compound, space group, system, functional, remark, result
orthorhombic WRuCoAl, #47, -, r2SCAN meta-GGA, -, net magnetization 0.4 Bohr magnetons per atom
TeSeO4, Ima2, -3% biaxial strain in the (100) plane, r2SCAN meta-GGA, -, CBM effective mass 0.46 m_e
orthorhombic La2Sc2HfZrPt4, #21, shear strain of +4.5% between the [100] and [001] directions, HSE06 hybrid DFT, -, calculated bandgap 0.0 eV
tetragonal MgSc2Fe, #123, -, DFT-LDA, "doubtful: differences from other cells or methods may come from unequal k-meshes, smearings or other settings", G_VRH 33.98 GPa; Hill-averaged Young's modulus 88.55 GPa; elastic stiffness coefficient c11 185.3 GPa; elastic stiffness coefficient c12 26.74 GPa; elastic stiffness coefficient c13 57.76 GPa; elastic stiffness coefficient c33 72.24 GPa